GGA-PBE run on tetragonal ordered Hf0.5Ti0.5O2 (space group P4/nbm) finished: highest Γ-point phonon frequency of the simulation cell = 731.7 cm-1